DFT results

Within r2SCAN, M'-LuTaO4 (space group P2/c) is found to have a θD from elastic constants of 405.4 K. Within PBEsol, VAuGa2 (space group P4/mmm) (remark: without LO-TO splitting) is found to have a top zone-centre optical mode of 280 1/cm. K3RbBeSb2 (space group R3m) was studied in SevenNet-l3i5+D3(BJ) (machine-learned potential), where its formation energy per atom equals -0.3 eV/atom. Ta2WRh (space group Fm-3m) was studied in LDA, where its average DOS within approximately ±0.2 eV of the Fermi level equals 0.889 states/eV per atom, its mean magnitude of the group velocity on the Fermi surface equals 3.708 10⁵ m/s, its shear modulus (VRH average) equals 104.0 GPa, its polycrystalline Young's modulus (Hill) equals 277.2 GPa, its second-order elastic constant C11 equals 402.3 GPa and its second-order elastic constant C12 equals 213.6 GPa.